First-principles data

Q: What does PBEsol on HSE06 geometries give for Sn on Hf's site next to interstitial O in monoclinic HfO2 [P21/c] (charge +1, spin 1/2, about C1 symmetry, nucleus: Hf with 8 O at 2.09 to 2.27 Å, 2.16 Å from the atom with the most spin) (remark: the isotropic part lacks core polarization)?
A: The isotropic hyperfine coupling constant of ¹⁷⁷Hf is -12.5 MHz and the ¹⁷⁷Hf anisotropic hyperfine parameter b (A∥ = a + 2b) is -0.35 MHz.